Computed values

crystal  symmetry  system  functional  remark  substitution energy [eV]
Si$_2$C  I4$_1$/amd  Ge dopant on a C site, substituted fraction x = 1/10  r²SCAN  -  0.67
A15 Nb$_3$Sn  Pm$\bar{3}$n  Ca dopant on a Nb site, substituted fraction x = 1/24  PBEsol  -  1.52
ScNi$_4$As$_2$  P4$_2$/mnm  Y dopant on a Sc site, substituted fraction x = 1/4  r²SCAN  -  -0.28
Nb10Si7  P-31m  Zn substituting for Si (6-fold site), 1 in 14  HSE06  -  1.65
RuCu$_4$Al$_{10}$  I4/mmm  Sn dopant on an Al site (site 1 of 3), substituted fraction x = 1/20  HSE06  -  0.47
NbAs$_2$  C2/m  vanadium dopant on a Nb site, substituted fraction x = 1/16  MS1  doubtful: it includes the strain energy of another functional's geometry  0.57
Mg3Ir2CuIn3  P-62m  Li substituting for Mg, 1 in 9  LDA  doubtful: it includes the strain energy of another functional's geometry  0.27
Cd$_3$Tl$_2$Sb$_3$  P$\bar{1}$  Ga dopant on a Cd site (3-fold site), substituted fraction x = 1/12  r²SCAN  -  0.57
ScPtGa  P31m  Hg dopant on a Ga site, substituted fraction x = 1/9  r²SCAN  -  1.03
rhombohedral KNbO$_3$  -  Cs dopant on a K site, substituted fraction x = 1/9  HSE06  doubtful: it includes the strain energy of another functional's geometry  1.48
monoclinic GaY₄AsS₂  P2/m  chlorine on the sulfur site (site 2 of 2), 1 in 8  PBEsol  -  1.16
CuSbSe  P2$_1$3  As dopant on a Sb site, substituted fraction x = 1/8  PBEsol  -  0.15